When O interstitial near the amorphous Al2O3/amorphous InGaZn4O7 interface (6.7 Å from interface 1 on the amorphous InGaZn4O7 side, 2 O neighbours at q = +2, 1 Ga, 1 In and 2 Zn neighbours at q = -2) is calculated with HSE06 hybrid DFT (remark: one site in one model; a metastable level; the glass itself may hold the carrier; this method missed its lab check; includes rebonding), the ΔQ (0/-1) is 13.8 amu^½ Å.

When a substitutional Sb dopant in cubic Al [#225] is calculated with RPBE on r²SCAN geometries (remark: not checked against measurements), the Sb defect formation energy (reference: elemental bulk Sb) is 1.16 eV.

When an interstitial H atom in tetragonal Ta [#136] (alternative low-energy site, H coordinated by 4 Ta, 1.93 Å from the nearest ideal Ta position) is calculated with r²SCAN+rVV10 on rescaled r²SCAN geometries (remark: not checked against measurements), the energy above the r2SCAN ground-state configuration (H coordinated by 4 Ta, ZPE not included) is 0.06 eV.

We ran HSE06-D3(BJ)//r²SCAN+rVV10 on the reaction (O)2Al(OiPr)* + H2O → (O)2Al(OH)* + iPrOH (co-reactant's ligand exchange; following O-H* + AlMe2(OiPr) → O-AlMe(OiPr)* + CH4 and then O-H* + O-AlMe(OiPr)* → (O)2Al(OiPr)* + CH4; the grafted Al is bonded to two O, one OH and one Si of the surface) on amorphous SiO2 with 4.1 OH per nm² (1.45 nm² cell) (remark: not checked against measurements; includes a rearrangement of the surface; one patch of a glass that a learned potential made) and found that its E(pre-reaction complex) − E(surface) − E(gas-phase reactant) is -1.20 eV.

We ran HISS on Zn on Ga's site in beta-Ga2O3 [C2/m] (on the Ga site with 4 O neighbours at a mean 1.84 Å, net spin 1 μB at charge 0 and 0 μB at charge -1, in a metastable form at charge -1) (remark: such values missed their lab check) and found that its relaxation energy in charge state 0, from the equilibrium geometry of charge state -1 is 1.33 eV, its Huang–Rhys factor on the q = 0 potential energy surface, starting from the q = -1 structure is 36, its effective vibrational quantum ħΩ at charge 0 along the generalized coordinate Q between charge states 0 and -1 is 32 meV, its relaxation energy in charge state -1, from the equilibrium geometry of charge state 0 is 1.51 eV, its Huang–Rhys factor on the q = -1 potential energy surface, starting from the q = 0 structure is 36 and its effective vibrational quantum ħΩ at charge -1 along the generalized coordinate Q between charge states 0 and -1 is 37 meV.

When the reaction CuI* + H* → Cu* + HI* on Al/Cu-terminated η2-CuAl(001) (axes b < c < a) is calculated with harmonic transition-state theory on r²SCAN+rVV10//rev-vdW-DF2 (remark: the same calculation in rev-vdW-DF2 missed its lab check on barriers; no saddle, and the path may rise further), the log10 of the forward rate constant in s⁻¹ at 200 °C, per site at unit coverages is -11.4, the log10 of the forward rate constant in s⁻¹ at 300 °C, per site at unit coverages is -7.2, the log10 of the forward rate constant in s⁻¹ at 400 °C, per site at unit coverages is -4.2 and the lg(k_rev/s⁻¹) at 300 °C, site-normalised, unit coverages is 12.2.

We ran HSE06 ΔSCF on r²SCAN geometries on an O atom (neighbours Ga at 1.86 Å (which has 4 O), Ga at 1.89 Å (4 O), In at 2.17 Å (7 O); 3.36 Å from the defect) at an O vacancy (charge +2; the missing O was bonded to 1 Ga and 2 Zn; nearest metals Zn at 2.3 Å, Zn at 2.4 Å, Zn at 2.9 Å, Ga at 3.0 Å and Ga at 3.1 Å) in amorphous 1:3:6 indium-gallium-zinc oxide (remark: not checked against measurements; a learned potential made the glass; includes a lasting rearrangement of the glass; without the cell's charged background, about 0.2 eV higher per unit of positive charge) and found that its O 1s core-level binding energy shift relative to the O average in the defect-free film is 0.62 eV.

When cubic Ru1 Si1 [#221] (shear plane (110), shear direction [001], constant isotropic confining pressure 8 GPa, all other stresses relaxed, stress and strain zeroed after pressurization) is calculated with r2SCAN meta-GGA (remark: past the first instability in r2SCAN), the true shear stress τ at γ = 35% is 19.7 GPa.